First-principles data

Calculations on Au2MgSSe3Si in Cm with SCAN+rVV10 yield a volume of 22.9 Å³/atom.

Calculations on GeMg2O8SnZn2 in C2/m with HSE12 yield a volume of 10.8 Å³/atom.